Calculated properties

## amorphous InGaZnO4, O atom (bonded to 2 In and 1 Ga; 2.45 Å from the defect) at interstitial H (charge -1; as a hydroxyl; nearest metals Ga at 2.4 Å, In at 2.5 Å, In at 2.7 Å, In at 2.9 Å and In at 3.1 Å)
r2SCAN results
remark: such values missed their lab check; a learned potential made the glass; metals trap two of the electrons, and in HSE06 such forms are almost never as stable as charge +1; includes a lasting rearrangement of the glass
¹⁷O NMR quadrupolar coupling parameter C_Q: 5.78 MHz
EFG asymmetry parameter η: 0.24